With BEEF-vdW on rev-vdW-DF2 geometries, we obtain for an ordered monolayer of the carboxylic acid C7H6O2 (R-COOH → RCOO* + ½ H2, R = phenyl) on clean Au(111) (remark: this kind of calculation missed its lab check; without the herringbone reconstruction) a packing density with the lowest energy per molecule (out of 3.43, 3.92 and 4.58) of 4.58 molecules/nm².

With r2SCAN on HSE06 geometries, we obtain for the (F_{O} + Y_{Zr}) complex in monoclinic zirconium(IV) oxide (charge -1, spin 1/2, on the O site with 3 Zr at a mean 2.09 Å, about C1 symmetry, nucleus: Zr with 7 O at 2.05 to 2.30 Å, 3.31 Å from the atom with the most spin) (remark: hardly checked against measurements for such a metal; much of the isotropic part may be the PAW potential's error; the isotropic part is numerically unsure by about 3 MHz; the orbital term is left out, and may be large; the isotropic part lacks core polarization; in a test radical the isotropic part was over 25% off the all-electron value) an isotropic ⁹¹Zr hyperfine coupling a of 11.8 MHz.

With r2SCAN+rVV10, we obtain for one cobalt adatom on a 1×1 commensurate copper overlayer two atomic layers thick on Ru(0001) (remark: the added element's arrangement is assumed) an energy change on exchange with a surface atom of -0.181 eV.

Calculations on the protonolysis reaction Ta(OH)3I2(g) + H2O(g) → Ta(OH)4I(g) + HI(g) with ωB97M-V//ωB97X-D3(BJ) (remark: this method missed its lab check on activation energies) yield a transition-state enthalpy at 298 K (relative to the separated reactants, singlet path, step 1 of 2) of -25.1 kJ/mol.

With LAK on r2SCAN geometries, we obtain for an O atom (bonded to 2 In and 2 Zn; to 1 In and 3 Zn without the defect; 3.72 Å from the defect) at interstitial H (charge +1; as a hydroxyl; nearest metals Zn at 2.3 Å, In at 2.7 Å, Zn at 2.8 Å, In at 2.9 Å and Zn at 3.0 Å) in amorphous In-Zn oxide (In:Zn = 1:2) (remark: such values missed their lab check; a learned potential made the glass; includes a lasting rearrangement of the glass) a quadrupole coupling C_Q of ¹⁷O of 3.79 MHz.

With r2SCAN on r2SCAN+rVV10 geometries, we obtain for a surface Rh atom (bonded to 9 Rh, and to Si of the adsorbate; 0.1 Å above the adsorbate-free surface's top heavy atom) beside the adsorbed product of the step SiCl4 → SiCl3* + Cl* on bare Rh(111) (coverage 1.01 per nm²) (remark: the product may have lower forms) a Bader charge of Rh (ground state) of -0.51 e and a Bader charge of Rh (with the core hole, counting its charge) of -0.54 e.

With HSE06+rVV10 on r2SCAN+rVV10 geometries, we obtain for one Cd atom on a free-standing trigonal-prismatic (1H) WSe2 monolayer missing two adjacent Se atoms from its upper face (remark: not checked against measurements; assumes that the spin changes freely) a barrier to pass through the sheet from where it lands (from above) of 4.40 eV and a barrier to pass through the sheet from where it lands (from below) of 3.88 eV.

Calculations on (CH3)3CNH2* dissociation to (CH3)3CNH* + H* on CH2CHCHCH2/Mo(110) with 1.8 CH2CHCHCH2 species/nm² (A = 1.12 nm²) with RPBE//rev-vdW-DF2 (remark: the layer has a lower arrangement that the search missed; any barrier to entering the layer is left out) yield an energy of the transition state relative to the gas-phase reactant of 0.83 eV.

Calculations on a single F-for-O substitution in amorphous-phase InGaZnO4 (O site, pre-substitution d(O–Ga) = 1.93 Å, d(O–Zn) = 1.95 Å, d(O–Ga) = 1.97 Å) with hybrid DFT (HSE06) (remark: a learned potential made the glass; not checked against measurements; one site in one model) yield a Fermi level, counted upwards from the conduction band minimum, at which the ion takes two electrons and parts into a neutral O vacancy and a distant ion (charge +1) of 0.85 eV.

Calculations on a C atom (in C5H5Mg; bonded to H, 2 C and Mg; one of 5 alike) of reacted MgCp2 (turned into C10H10ClMg (with Cl from the slab, on Cl and Si)) on Si0.5Ge0.5(100)-(2×1):Cl with one Cl per dimer atom (areal coverage of 0.82 per square nanometer) with r2SCAN ΔSCF on r2SCAN+rVV10 geometries (remark: not checked against measurements; one random arrangement of the alloy; other products may be lower) yield a core-level C 1s binding-energy shift (relative to C bonded to H, 2 C and Mg in gaseous MgCp2) of -0.62 eV, an initial-state part of the C 1s shift (relative to C bonded to H, 2 C and Mg in gaseous MgCp2) of 0.46 eV and a final-state (screening) part of the C 1s shift (relative to C bonded to H, 2 C and Mg in gaseous MgCp2) of -1.08 eV.

Calculations on one impact of a neutral 25 eV Ar atom on initially bare TiN(100), after adding 8.4 O per nm² (incident along the normal, aimed at a point 0.1 Å from the highest Ti atom, on a line that passes 0.10 Å from Ti at the top and 1.90 Å from O 0.2 Å above the top, slab at 0 K) with r2SCAN molecular dynamics (remark: one trajectory, not a mean) yield a kinetic energy of the atoms that stay (at the run's end, after 285 fs) of 7.05 eV, a gain in potential energy (at the run's end, after 285 fs) of 7.38 eV and an energy carried off by the damping that stands for the surrounding solid (at the run's end, after 285 fs) of 7.92 eV.

With BEEF-vdW on rev-vdW-DF2 geometries, we obtain for an ordered monolayer of the alkyne C12H5F17 (R-C≡CH → RCC* + ½ H2, R = 1H,1H,2H,2H-perfluorodecyl) on bare Ni(111) (3.21 molecules per nm², 1 per cell) (remark: this kind of calculation missed its lab check; such changes were mostly too negative) a change in work function on coating of 0.06 eV.

Calculations on an O atom (neighbours Ga at 1.87 Å (which has 4 O), In at 2.06 Å (4 O), In at 2.09 Å (5 O)) in amorphous In-Ga-Zn oxide (In:Ga:Zn = 2:1:2) (defect-free, quenched sample 7) with HSE06 ΔSCF on r2SCAN geometries (remark: not checked against measurements; a learned potential made the glass) yield a core-level O 1s binding-energy shift (relative to its element's mean in the defect-free film) of 0.35 eV.

Calculations on the reaction La-O-H* + SiH3(NiPr2) → La-O-SiH3* + HNiPr2 (next cycle's ligand exchange; following O-H* + LaCp3 → O-La(C5H5)2* + CpH and then O-La(C5H5)2* + H2O → O-La(C5H5)(OH)* + CpH and then O-La(C5H5)(OH)* + H2O → O-La(OH)2* + CpH; the grafted La is bonded to two O and two OH of the surface) on α-cristobalite SiO2(101) surface with 4.9 single silanol groups/nm² (simulation cell of area 1.63 nm²) with r2SCAN+rVV10 (remark: this method missed its lab check on barriers; the reference surface relaxed to a lower form; the saddle may be that of another motion; the starting fragment isn't quite the equation's) yield an activation barrier (from an intermediate) of 0.11 eV, a transition-state energy (relative to the separated reactants) of -1.04 eV, a reverse barrier (from the adsorbed products) of 0.26 eV and an overall barrier (largest rise from any state to a later one, desorption included) of 0.76 eV.

Calculations on an O atom (bonded to 1 In and 2 Ga; 3.59 Å from the defect) at an O vacancy (charge +2; the missing O was bonded to 2 In and 1 Ga; nearest metals Ga at 2.0 Å, In at 2.3 Å, In at 2.6 Å, Ga at 2.9 Å and Ga at 3.7 Å) in amorphous In-Ga-O with In:Ga = 2:1 with HSE06 on r2SCAN geometries (remark: such values missed their lab check; a learned potential made the glass; the sign means little, as η is near 1) yield a quadrupole coupling C_Q of ¹⁷O of 4.02 MHz.

Calculations on an O atom (bonded to 2 In and 2 Ga; 2.76 Å from the defect) at an O vacancy holding two H (charge 0; as two H on metals; the missing O was bonded to 2 In and 2 Ga; nearest metals Ga at 1.6 Å, Ga at 1.9 Å, In at 2.9 Å, In at 3.4 Å and In at 3.5 Å) in a-InGaZnO (In:Ga:Zn = 3:2:1) with HSE06 on r2SCAN geometries (remark: such values missed their lab check; a learned potential made the glass; includes a lasting rearrangement of the glass; the sign means little, as η is near 1) yield a quadrupole coupling C_Q of ¹⁷O of 3.20 MHz.

Calculations on a 6-atom Zn cluster on a free monolayer of MoS2, with one top S in 16 missing (lowest flat-lying form) with r2SCAN+rVV10 yield a shortest Zn-Zn distance within the cluster of 2.45 Å, a shortest distance to a surface S atom of 2.45 Å, a net Bader charge on the cluster of 1.46 e, a net Hirshfeld spin moment on the cluster of 0.0 μB and an adhesion energy against the free cluster frozen in this shape (positive if bound) of 3.30 eV.

With DFT-PBEsol, we obtain for Zn-substituted Pbca ZrO2 (antipolar orthorhombic), Zn/(all cations) = 3.12%, compensating O vacancy site fraction = 1.56% (-2% biaxial strain relative to the polar phase's (111) plane, lowest-energy orientation for this phase, one Zr31ZnO63 SQS cell) (remark: not checked against measurements) an energy relative to the polar Pca21 film of -14.5 meV per formula unit.

With rev-vdW-DF2, we obtain for SiH2I adsorbed on Si-terminated NbSi2(10-12) precovered with 16.3 F per nm² (1.53 nm² cell) (remark: the surface itself rearranges; the layer rearranges into a higher form than its reference, and a lower one may exist; an adsorbed state may be short-lived; the layer has a lower arrangement that the search missed; may include a further rebuilding of the surface) a shortest bond from adsorbate Si to surface Si of 2.38 Å, a Si-H bond length within the adsorbate of 1.49 Å and a Si-I bond length within the adsorbate of 2.44 Å.

Calculations on the (Be_{Si} + Cl_{C}) complex in 4H-carborundum (4H polytype, charge 0, spin 1/2, on the hexagonal site of C and the quasi-cubic site of Si, about C1 symmetry, nucleus: C with 4 Si at 1.88 to 1.90 Å, 4.4 Å from the atom with the most spin) with hybrid DFT (HSE06) yield a principal ¹³C hyperfine value (smallest in size) of 23.4 MHz, a principal ¹³C hyperfine value (middle in size) of 23.5 MHz, a principal ¹³C hyperfine value (largest in size) of 28.1 MHz and a core-polarization part of the isotropic ¹³C hyperfine coupling of -1.04 MHz.

With hybrid DFT (HSE06), we obtain for N_O defect near the interface between amorphous SiO2 and the amorphous InGaZnO4 beneath it (distance to interface 1 = 1.3 Å, in a-InGaZnO4, nearest neighbors 1 × Ga, 2 × In) (remark: one site in one model; a metastable level; not converged with the cell's size; this method missed its lab check; includes rebonding) a vertical level above valence band of amorphous InGaZnO4 (charge 0 to +1) of -0.14 eV, a relaxation energy after the vertical transition (charge 0 to +1) of 1.41 eV and a mass-weighted displacement ΔQ between the charge states (+1/0) of 11.9 amu^½ Å.

Calculations on a Co_{Ga} center in GaAlSb2 in P-4m2 (ordered phase of the alloy) with r2SCAN+rVV10 yield a Bader charge of the Co atom (defect charge 0) of 0.24 e and a Bader charge of the Co atom (defect charge -1) of 0.29 e.

With hybrid DFT (HSE06), we obtain for In on Si's site with added H near the interface of pseudomorphic Si0.75Ge0.25 on Si(001) (3.4 Å into the Si0.75Ge0.25 from interface 1) (remark: one site in one model; not checked against measurements) a passivation reaction energy (negative if exothermic) exchanging atoms with H2 molecules (Fermi level at mid-gap of Si0.75Ge0.25) of 0.54 eV.

Calculations on P on Si's site next to Ti on Si's site in β-Si3N4 in P63/m (charge -2, spin 1/2, about C1 symmetry, nucleus: P with 3 N at 1.66 to 1.77 Å, part of the defect, 3.25 Å from the atom with the most spin) with DD-PBE0 on HSE06 geometries yield a net spin on the atom (in its Voronoi cell) of 0.009 electrons.

Calculations on the (In_{Ga} + v_{Ga}) complex in β-gallium sesquioxide in C2/m (charge -2, spin 1/2, on the Ga site with 4 O at a mean 1.84 Å and the Ga site with 6 O at a mean 2.00 Å, about Cs symmetry, nucleus: In with 6 O at 2.08 to 2.23 Å, part of the defect, 6.8 Å from the atom with the most spin) with hybrid DFT (HSE06) (remark: the isotropic part lacks core polarization) yield a principal ¹¹⁵In hyperfine value (smallest in size) of -0.25 MHz, a principal ¹¹⁵In hyperfine value (middle in size) of -0.37 MHz and a principal ¹¹⁵In hyperfine value (largest in size) of -0.37 MHz.

With LAK on r2SCAN geometries, we obtain for Zn2SnO4 (P4122) doped with 1.5×10^21 cm^-3 Ga on Zn sites (6.25% substitution) (ordered neutral dopants, site CN = 6 (O neighbors), undoped-host lattice (r2SCAN), site sym. 2, w/o SOC) (remark: not checked against measurements; another form is close in energy, and other methods may prefer it) a number of free electrons per dopant of 1.

With r2SCAN+rVV10 with HSE06 band edges, we obtain for a F_{i} center in Mg3CdTe4 in P-43m (ordered phase of the alloy) (remark: a lower state may be missing) a highest stable charge of 1 e and a lowest stable charge of -1 e.

With RPBE//r2SCAN+rVV10, we obtain for the reaction Ti(OiPr)4 → Ti(OiPr)3* + OiPr* (dissociative adsorption) on bare wurtzite ZnO(10-10) (1.34 nm² cell) (remark: not checked against measurements) an adsorption energy before reaction (negative if bound) of -0.26 eV, a reaction energy (from the separated reactants to the product) of 0.16 eV and a reaction energy (from the separated reactants to the product, at the best site found) of -0.09 eV.

Calculations on vacancy-mediated Pt diffusion in niobium trialuminide in I4/mmm (substituting for Al, as a complex with a vacant Al site) with PBEsol on r2SCAN geometries (remark: the same calculation in r2SCAN missed its lab check) yield an activation energy of diffusion at a fixed vacancy concentration of 2.39 eV.

Calculations on the reaction CrCl2* + F* + SiCl4(g) → CrCl3* + SiFCl3(g) at a top Cr atom (originally bonded to 5 F) on fivefold site of CrF3(01-12) (cell area 1.27 nm²) with RPBE//r2SCAN+rVV10 (remark: not checked against measurements; a state may be metastable) yield a reaction energy of the ligand's uptake of 0.56 eV.

With LAK ΔSCF on r2SCAN geometries, we obtain for an added O atom (bonded to 3 W at 2.07 to 2.19 Å and 2 Hf at 2.28 to 2.78 Å; 1.3 Å outside the electrode's outer plane) at interstitial O (1.3 Å outside the electrode's outer plane) in a stack of sandwich of m-phase HfO2(010) between tungsten (110) slabs (oxygen content raised by 5.6 atoms per nm²) (remark: atoms' shifts narrowly missed their lab check; one small model of the interface; the oxide's binding energies are probably too high) a core-level O 1s binding energy (from the Fermi level, calibrated to one measured line) of 530.98 eV.

Calculations on Co diffusion along the Cu(111)/N-terminated TiN(111) coincidence interface (near-coincidence 4:3 cell, rotated through 30°, TiN layer under -2.4% and -2.4% in-plane strain) with DFT-PBEsol (remark: the same calculation in r2SCAN missed its lab check; an idealized interface) yield an energy of the substitutional Co above the most stable state of Co there of 0.00 eV and an energy of the pair of substitutional Co and a vacancy on Cu sites above the most stable state of Co there of 0.49 eV.